Computed values

YScIr (001) (Pnma), 4.3-Å-thick slab
functional: DFT-PBEsol
surface energy: 1.0 J m⁻²

CdZn2O3 (010) (Cc), 10.1-Å-thick slab
functional: r²SCAN+D4
surface energy: 1.2 J m⁻²

Pt5Ge2 (C2/c)
functional: DFT-HSE06
calculated E_g: 0.0 eV

Ga5N3Se2S (Pmm2)
functional: optB88-vdW
remark: doubtful: it includes the strain energy of another functional's geometry
energy of mixing ΔE_mix (reference states: Ga5N3Se3 and Ga5N3S3, both in space group Pmm2): 16.05 meV/atom

PtV2S6, Sn on the vanadium site in a sheet, substitution level 1/6
functional: DFT-PBEsol
remark: doubtful
WF: 5.7 eV

YIr2GaSi (P4/nmm), Lu on the Y site, substitution level 1/8
functional: DFT-PBEsol
ΔE_sub: 0.1 eV

Na5HCl4 (I4/mmm)
functional: SevenNet-l3i5 (machine-learned potential)
bulk modulus B: 23 GPa

Y6As5S (C2/m), neutral Y monovacancy (site 1 of 2), vs. pure elements, 36 atoms/cell
functional: DFT-r2SCAN
formation energy E_f: 4.9 eV

Co4Al13 (Pnnm)
functional: DFT (LDA)
remark: doubtful: it includes the strain energy of another functional's geometry
formation energy from the elements: -0.4 eV atom⁻¹

Ta2NbSb (P42/mmc), neutral Nb vacancy, 32-atom cell
functional: vdW-DF3-opt2
density of electronic states g(E) within roughly 0.4 eV on either side of the Fermi level: 0.640 states/eV per atom

Ga3Al4BN8 (Cm), neutral B interstitial, vs. pure elements, 48 atoms/cell
functional: DFT-HSE06
formation energy E_f: 3.7 eV

Ti2Al (P6_3/mmc), neutral Ti monovacancy (14-fold site), 36-atom supercell, Al-rich conditions
functional: MACE-MPA-0 (machine-learned potential)
formation energy E_f: 1.8 eV

Ni8Sb (100) (I4/mmm), 11.3-Å-thick slab
functional: DFT-PBEsol
WF: 4.7 eV

Ba3FeSn2O9 (P-3m1)
functional: MS-PBEl
density of electronic states g(E) within roughly 0.4 eV on either side of the Fermi level: 0.094 states/eV per atom
spin polarization near the Fermi level: 96.66 %
maximum local spin moment: 3.432 μB

Rb5H3Cl2 (C2/m), neutral H monovacancy (6-fold site), vs. pure elements, 30 atoms/cell
functional: PET-OMat-S (machine-learned potential)
formation energy E_f: 0.9 eV

InGaPSb (100) (Pmm2), 10.5-Å-thick slab
functional: DFT-PBEsol
IP: 4.5 eV